{"formula": "gas-phase dissociative attachment (e + TiCl₄(CO) → CO + TiCl₄⁻)", "xc": "ωB97M-V//ωB97X-D3(BJ)", "remark": "not checked against measurements; far from the other functionals", "thermochemical threshold energy at 0 K [eV]": -3.12}
{"formula": "polar dissociation of an isolated SiHCl₂Br molecule to SiHCl₂⁺ and Br⁻ by electron impact", "xc": "CCSD(T)//ωB97X-D3(BJ)", "remark": "not checked against measurements", "thermochemical threshold energy at 0 K [eV]": 8.47}